formula  space group  case  method  remark  result
ZnMgS<sub>2</sub>  P-4m2  -  DFT (r2SCAN)  -  bulk elastic modulus 68 GPa
Na<sub>3</sub>Ca<sub>4</sub>P<sub>3</sub>O<sub>15</sub>Te  P6<sub>3</sub>  -  DFT (r2SCAN)  -  average volume per atom 13.2 A^3/atom
Ga<sub>2</sub>CoHf<sub>6</sub>  P-62m  -  DFT (r2SCAN)  the magnetic order is undecided  net magnetization 0.04 Bohr magnetons per atom
LuAs3O9  Cc  -  r2SCAN+rVV10  -  modulus of rigidity 22 GPa; E 55 GPa
grattarolaite (Fe<sub>3</sub>O<sub>7</sub>P)  -  -  r2SCAN+U  -  net magnetization 0.00 Bohr magnetons per atom
Sn<sub>5</sub>Se<sub>6</sub>(001) slab  C2/m  -  r2SCAN+rVV10  -  ionization potential (IP) 4.81 eV
MnHfGe  P-62m  -  r2SCAN+DMFT at 600 K with a fixed double counting, paramagnetic  -  PM-state E<sub>gap</sub> (DMFT) 0.0 eV; maximum DMFT instantaneous local moment √⟨m_z²⟩ 2.46 μ_B; max. long-lived local moment m<sub>z</sub> (DMFT, PM phase) 1.60 μ_B
In<sub>2</sub>ZnGeN<sub>4</sub>  I-42m  -  the RPA on formation and cohesion (on r2SCAN's orbitals)  -  cohesive energy in the random-phase approximation 3.76 eV per atom
NiMnSc2O6  P21/c  (11-3) surface  r2SCAN+U  -  specific surface energy 1.57 J/m²
trirutile VTa<sub>2</sub>O<sub>6</sub>  -  -  PBEsol+DMFT at 600 K, paramagnetic  -  maximum DMFT instantaneous local moment √⟨m_z²⟩ 2.99 μ_B; max. long-lived local moment m<sub>z</sub> (DMFT, PM phase) 2.89 μ_B; DMFT band gap in the paramagnetic phase 2.2 eV
MgBe2N2  P-3m1  -  AFQMC on cohesion (with the RPA's size correction)  -  E<sub>coh</sub> (AFQMC) 4.89 eV per atom; relative correlation contribution to the cohesive energy 33 %
NiBi<sub>2</sub>O<sub>6</sub>  P4<sub>2</sub>/mnm  -  PBEsol+DMFT at 600 K, paramagnetic  -  maximum DMFT instantaneous local moment √⟨m_z²⟩ 1.87 μ_B; max. long-lived local moment m<sub>z</sub> (DMFT, PM phase) 1.80 μ_B; DMFT band gap in the paramagnetic phase 0.0 eV